Simulation summary

Crystal; Case; Functional; Remark; Result
TiN (100), bare; "reaction [C4H9S]* + Mo(CO)6 → [C4H9S]Mo(CO)5* + CO at a full inhibitor layer of butanethiol (bound by BuSH → C4H9S* + ½ H2; 5.6 per nm²), cell footprint 1.78 nm²"; rev-vdW-DF2//r²SCAN+rVV10; "not checked against measurements; from a constrained structure, not a true saddle; its electronic state is in doubt; the reference layer relaxed to a lower form"; activation barrier (from the adsorbed state) 5.43 eV
amorphous HfO2 with 6.7 OH per nm²; reaction OH* + OctSH → C8H17S* + H2O (OctSH = 1-octanethiol), 2.39 nm² cell; HSE06-D3(BJ)//r²SCAN+rVV10; "r2SCAN+rVV10 missed its lab check on barriers; a lower path may exist; one patch of a glass that a learned potential made"; "activation barrier (from the adsorbed state) 0.60 eV; transition-state energy (relative to the separated reactants) -1.16 eV"
α-cristobalite SiO2(101) with 4.9 single silanols per nm²; reaction O-H* + RuCp2 → O-Ru(C5H5)* + CpH (RuCp2 = bis(cyclopentadienyl)ruthenium), 1.63 nm² cell; r²SCAN+rVV10; this method missed its lab check on barriers; "activation barrier (from the adsorbed state) 1.87 eV; transition-state energy (relative to the separated reactants) 1.03 eV"
bare W(110); "reaction MoCl5 → MoCl5* (between the inhibitors) at a full inhibitor layer of 1-octanethiol (bound by OctSH → C8H17S* + ½ H2; 6.1 per nm²), less one molecule per cell,, 1.48 nm² cell"; r²SCAN+rVV10; "not checked against measurements; the adsorbed precursor is ionized, so this holds only at about one per cell; the inhibitors move aside, over an unknown barrier; the top may be a constrained point on the way into the layer"; activation barrier (from the adsorbed state) 0.41 eV
O-precovered Ru(0001) (θ = 0.25 ML, hcp hollows, 2×2 structure); reaction Hf(MeCp)2Me(OMe) → Hf(MeCp)2Me* + OMe* (Hf(MeCp)2Me(OMe) = methoxo(methyl)bis(methylcyclopentadienyl)hafnium), cell footprint 1.01 nm²; RPBE//r²SCAN+rVV10; "r2SCAN+rVV10 missed its lab check on barriers; a lower path may exist; crowded by its periodic images"; "activation barrier (from the adsorbed state) 0.52 eV; transition-state energy (relative to the separated reactants) 2.37 eV"
a-Al2O3 with a surface OH coverage of 7.2 per nm²; "reaction O-[C4H12NSi]* + MoO2(acac)2 → O-MoO(acac)2(O[C4H12NSi])* (MoO2(acac)2 = bis(acetylacetonato)dioxomolybdenum) at a full inhibitor layer of bis(dimethylamino)dimethylsilane (bound by SiMe2(NMe2)2 + H* → SiC4H12N* + C2H7N; 1.8 per nm²), cell footprint 1.11 nm²"; ωB97M-V//r²SCAN+rVV10; "not checked against measurements; crowded by its periodic images; one patch of a glass that a learned potential made; the slab has a lower form"; activation barrier (from the adsorbed state) 2.83 eV
(2×1)-reconstructed Si(100) with each dimer capped by one OH and one H (OH groups all on the same side of the row); reaction O-H* + MoCl5 → O-MoCl4* + HCl, cell footprint 1.18 nm²; r²SCAN+rVV10; "this method missed its lab check on barriers; a lower, reacted state exists; includes a surface proton's move; other bonds change too"; activation barrier (from the adsorbed state) 0.78 eV